First-principles data

InGa4P5 (R3m) | GFN1-xTB (tight binding) | bulk modulus B: 71 GPa
AuPdIn intermetallic (C2/m) | DFT (PBEsol) | bulk modulus B: 144 GPa
HfFe$_4$Pd intermetallic (F$\bar{4}$3m) | DFT (PBEsol) | bulk modulus B: 196 GPa
Mg$_3$ZnS$_3$Te (R3m) | PET-MAD-S 1.6 (machine-learned potential) | bulk modulus B: 55 GPa
HfTi$_2$Zn intermetallic (P4/mmm) | DFT (PBEsol) | bulk modulus B: 115 GPa
cesium platinum phosphide (Cs$_2$PtP$_2$) (Cmcm) | PET-OMAD-S (machine-learned potential) | bulk modulus B: 19 GPa
Hf2Zr3NbN6 (P-6m2) | DFT (PBEsol) | bulk modulus B: 280 GPa
Ta$_3$Mn$_2$ intermetallic (R$\bar{3}$m) | PET-OMat-S (machine-learned potential) | bulk modulus B: 215 GPa